r2SCAN ΔSCF on r2SCAN+rVV10 geometries predicts that a Si atom (in C2H6ClSi; bonded to 2 C and Cl, and to O of the surface) of reacted SiMe2Cl2 (split into C2H6ClSi (on O and Zr) and Cl (on Zr)) on clean ($\bar{1}$11)-oriented monoclinic ZrO$_2$ surface (surface concentration Γ = 0.75 nm⁻²) (remark: not checked against measurements; other products may be lower) has a core-level Si 2p3/2 binding-energy shift (relative to Si bonded to 2 C and 2 Cl in gaseous SiMe2Cl2) of -1.07 eV, an initial-state part of the Si 2p3/2 shift (relative to Si bonded to 2 C and 2 Cl in gaseous SiMe2Cl2) of -0.01 eV and a final-state (screening) part of the Si 2p3/2 shift (relative to Si bonded to 2 C and 2 Cl in gaseous SiMe2Cl2) of -1.06 eV.